the dissociation CH3CH2I* → C2H5* + I* on the Mo(110) surface precovered with 1.1 toluene molecules per nm² (surface cell area 1.75 nm²) was studied in harmonic transition-state theory on optB88-vdW//rev-vdW-DF2 (remark: the same calculation in rev-vdW-DF2 missed its lab check on clean surfaces' barriers; any barrier to entering the layer is left out; further bonds break past the saddle), where its log10 of the reactive sticking coefficient at 300 °C, neglecting site blocking by the layer equals 0.0.
Within harmonic transition-state theory on r2SCAN+rVV10//rev-vdW-DF2, the dissociation of adsorbed HCOOH into adsorbed COOH and H on Ir(111) at an EtCp precoverage of 1.2 nm⁻² (surface cell area 1.61 nm²) (remark: the same calculation in rev-vdW-DF2 missed its lab check on clean surfaces' barriers; any barrier to entering the layer is left out) is found to have a log10 of the reactive sticking coefficient at 300 °C, neglecting site blocking by the layer of -2.3.
Within harmonic transition-state theory on r2SCAN+rVV10//rev-vdW-DF2, RhCl(PF3)2* → Rh(PF3)2* + Cl* on Rh(211) already carrying 5.6 × 10¹⁴ Al adatoms/cm² (surface cell area 1.78 nm²) (remark: the same calculation in rev-vdW-DF2 missed its lab check on clean surfaces' barriers; the slab's lower magnetic state isn't used; may be too fast, as any rise to the separated fragments isn't counted) is found to have a log₁₀ of the surface reaction probability per collision from the gas phase at 300 °C of 0.0.
Within harmonic transition-state theory on optB88-vdW//rev-vdW-DF2, (CH3)3CNH2* → CH3C(CH2)(CH3)NH2* + H* on Ru(0001) precovered with 2.0 CH2CHCHCH2/nm² (surface cell area 1.02 nm²) (remark: the same calculation in rev-vdW-DF2 missed its lab check on clean surfaces' barriers; any barrier to entering the layer is left out; may be too fast, as any rise to the separated fragments isn't counted) is found to have a log10 of the reactive sticking coefficient at 300 °C, neglecting site blocking by the layer of -1.4.